{"formula": "RhSrKH₆", "sg": "F4̄3m, No. 216", "case": "neutral H vacancy (V(H)), 36 atoms per supercell, pure elements as reference", "xc": "HSE06", "remark": "doubtful: it includes the strain energy of another functional's geometry", "defect formation energy [eV]": 1.40}
{"formula": "Sn6GeSi3", "sg": "P1", "case": "neutral Si vacancy (next to 1 Ge and 3 Si), 30-atom cell, from the pure elements", "xc": "OFR2", "remark": "doubtful: it includes the strain energy of another functional's geometry", "defect formation energy [eV]": 1.52}
{"formula": "CaH₂O₂-II", "case": "neutral O vacancy (V(O)) (4-fold site), 40 atoms per supercell, pure elements as reference", "xc": "HSE06", "defect formation energy [eV]": 3.96}
{"formula": "Al₂Zn₃Ag₂", "sg": "C2/m, No. 12", "case": "neutral B in an interstitial position (Bᵢ), 28 atoms per supercell, pure elements as reference", "xc": "HSE06", "remark": "doubtful: it includes the strain energy of another functional's geometry", "defect formation energy [eV]": 1.81}
{"formula": "Pd₄HfCa₃", "sg": "P4/mmm, No. 123", "case": "neutral Pd vacancy (V(Pd)) (8-fold site), 32 atoms per supercell, pure elements as reference", "xc": "r2SCAN", "defect formation energy [eV]": 1.18}
{"formula": "Al₄Mg₈Ca", "sg": "C2/m, No. 12", "case": "neutral Mg interstitial (Mgᵢ), 26 atoms per supercell, pure elements as reference", "xc": "PBEsol", "defect formation energy [eV]": 1.78}
{"formula": "BiLiCs₂", "sg": "Cmcm, No. 63", "case": "neutral Bi vacancy (V(Bi)), 32 atoms per supercell, pure elements as reference", "xc": "LDA", "remark": "doubtful: it includes the strain energy of another functional's geometry", "defect formation energy [eV]": 3.08}
{"formula": "MgGe2I6", "sg": "P-1", "case": "neutral Mg interstitial, 36-atom cell, from the pure elements", "xc": "r2SCAN+rVV10", "defect formation energy [eV]": 0.07}
{"formula": "ReAcMgO₆", "sg": "P312, No. 149", "case": "neutral Re interstitial (Reᵢ), 27 atoms per supercell, pure elements as reference", "xc": "r2SCAN", "defect formation energy [eV]": 1.53}
{"formula": "MgZn4Se4Te", "sg": "Cm", "case": "neutral Li interstitial, 30-atom cell, from the pure elements", "xc": "SCAN+rVV10", "remark": "doubtful: it includes the strain energy of another functional's geometry", "defect formation energy [eV]": 0.67}
{"formula": "SnGaBa₂As", "sg": "P1̄, No. 2", "case": "neutral Sn antisite on the As site (Sn(As)), 30 atoms per supercell, pure elements as reference", "xc": "HSE06", "remark": "doubtful: it includes the strain energy of another functional's geometry", "defect formation energy [eV]": 2.27}
{"formula": "Ga₃Pt₄HfCa₂", "sg": "P4̄m2, No. 115", "case": "neutral Pt vacancy (V(Pt)) (site 2 of 3), 30 atoms per supercell, pure elements as reference", "xc": "PBEsol", "defect formation energy [eV]": 1.97}
{"formula": "SrCuTiH6", "sg": "F-43m", "case": "neutral Ti-on-Sr antisite, 36-atom cell, from the pure elements", "xc": "MACE-MPA-0 (machine-learned potential)", "defect formation energy [eV]": 1.74}
{"formula": "Ti2GeN", "sg": "R-3m", "case": "neutral N vacancy, 28-atom cell, from the pure elements", "xc": "PET-OMAD-S (machine-learned potential)", "defect formation energy [eV]": 4.47}
{"formula": "Pb2SeTe", "sg": "C2/m", "case": "neutral Se-on-Pb antisite (site 1 of 2), 36-atom cell, from the pure elements", "xc": "BEEF-vdW", "remark": "doubtful: it includes the strain energy of another functional's geometry", "defect formation energy [eV]": 1.80}
{"formula": "GaCuRhTa", "sg": "F4̄3m, No. 216", "case": "neutral Ga antisite on the Rh site (Ga(Rh)), 32 atoms per supercell, pure elements as reference", "xc": "WC", "remark": "doubtful: it includes the strain energy of another functional's geometry", "defect formation energy [eV]": 2.67}
{"formula": "ordered PtNi₃Ge₁.₅Si₂.₅", "sg": "Pm, No. 6", "case": "neutral Si vacancy (V(Si)) (site 4 of 5), 32 atoms per supercell, pure elements as reference", "xc": "r2SCAN+rVV10", "defect formation energy [eV]": 2.01}
{"formula": "AlWBa₂O₆", "sg": "I4/mmm, No. 139", "case": "neutral O interstitial (Oᵢ), 30 atoms per supercell, pure elements as reference", "xc": "r2SCAN", "defect formation energy [eV]": 4.14}
{"formula": "Pt4Cu3Al3", "sg": "P3m1", "case": "neutral Pt vacancy (next to 4 Al and 4 Cu), 30-atom cell, from the pure elements", "xc": "r2SCAN+SOC", "defect formation energy [eV]": 1.90}
{"formula": "CuPS", "sg": "Pnma, No. 62", "case": "neutral Cu interstitial (Cuᵢ), 24 atoms per supercell, pure elements as reference", "xc": "HSE06", "remark": "doubtful: it includes the strain energy of another functional's geometry", "defect formation energy [eV]": 1.75}
{"formula": "GaLaSe₂", "sg": "Pmn2₁, No. 31", "case": "neutral La vacancy (V(La)), 32 atoms per supercell, pure elements as reference", "xc": "PBEsol", "defect formation energy [eV]": 6.07}
{"formula": "Mo₃Nb₂", "sg": "R3̄m, No. 166", "case": "neutral Mo vacancy (V(Mo)) (next to 4 Mo and 4 Nb), Nb-rich environment, 35 atoms per supercell", "xc": "MACE-MPA-0 (machine-learned potential)", "defect formation energy [eV]": 3.19}
{"formula": "TlNaS₃", "sg": "Cm, No. 8", "case": "neutral Tl vacancy (V(Tl)), 30 atoms per supercell, pure elements as reference", "xc": "SevenNet-l3i5 (machine-learned potential)", "remark": "doubtful: it relaxed to a cell whose proportions differ from the given one's by over 8%", "defect formation energy [eV]": 0.78}
{"formula": "Zn₃Hf₅", "sg": "P4/mmm, No. 123", "case": "neutral Zn vacancy (V(Zn)) (8-fold site), Hf-rich environment, 32 atoms per supercell", "xc": "r2SCAN", "defect formation energy [eV]": 1.14}